hexagonal La$_{3}$Sb in P6$_{3}$/mmc was studied in r²SCAN, where its cell volume per atom equals 32 Å3/atom.
ThCoAsH2 in P63/mmc was studied in r²SCAN, where its ρ$_{calc}$ equals 9.92 g/cm3, its energy relative to competing phases equals -17 meV/atom, its cohesive energy equals 4.42 eV/atom and its electronic DOS g(E$_{F}$) equals 0.19 per eV per atom.
Within HSE06, on the structure from r2SCAN+rVV10, Be2AlF7 in R-3 is found to have a HSE06 electronic dielectric constant of 1.72.
Within HSE, cubic F$_{6}$MgRa$_{2}$ in Fm$\bar{3}$m is found to have a theoretical direct gap E$_{g}$^dir of 8.88 eV, a ρ$_{calc}$ of 6.75 g/cm3 and an energy relative to competing phases of 60 meV/atom.
Within r²SCAN, cubic Al$_{5}$Au$_{4}$Zn$_{3}$ in P$\bar{4}$3m is found to have a formation energy of -0.3 eV/atom.
tetragonal CdNa$_{2}$Se$_{4}$Si in I$\bar{4}$ was studied in r2SCAN+rVV10, where its formation energy equals -0.9 eV/atom.
monoclinic GeMnTe$_{2}$ in Pm was studied in r2SCAN+rVV10, where its conduction-band effective mass equals 0.19 m_e.
Within r²SCAN, tetragonal Ba$_{2}$Nb$_{4}$O$_{9}$Ta in P4/mmm is found to have a formation energy of -2.8 eV/atom.
Within r2SCAN+rVV10, orthorhombic BaGe$_{5}$ in Imma is found to have a magnetic moment of 0.0 μ_B/atom.
tetragonal KLiS in P4/nmm (temperature: 300, doping: 19) was studied in scattering in proportion to the density of states in r2SCAN, where its Seebeck coefficient at room temperature and an electron concentration of 10¹⁹ cm⁻³ (scattering rate proportional to the DOS) equals -138 uV/K and its Seebeck coefficient at room temperature and a hole concentration of 10¹⁹ cm⁻³ (scattering rate proportional to the DOS) equals 429 uV/K.
Within rev-vdW-DF2, trigonal Br$_{2}$NZr$_{2}$ in P$\bar{3}$m1 is found to have a cell volume per atom of 20 Å3/atom.
Within isotropic Eliashberg theory in PBEsol, tetragonal H$_{2}$Hf$_{2}$Zn in I4/mmm is found to have a T$_{c}$ (isotropic Migdal–Eliashberg) of 0.0 K.
hexagonal BaSi$_{3}$ in P6$_{3}$/mmc was studied in GGA-PBE, where its formation energy equals -0.2 eV/atom.
Within r2SCAN+rVV10, LiCaLaSe3 in Cmcm is found to have a ρ$_{calc}$ of 4.48 g/cm3 and a cohesive energy of 4.77 eV/atom.
Within GGA-PBE, tetragonal In$_{3}$LiZr$_{2}$ in P4/mmm is found to have a magnetic moment of 0.0 μ_B/atom.
orthorhombic HgO$_{2}$Pb in Pnma was studied in r2SCAN+rVV10, averaged at 300 K, where its ⟨m$_{h}$*⟩ equals 1.83 m_e.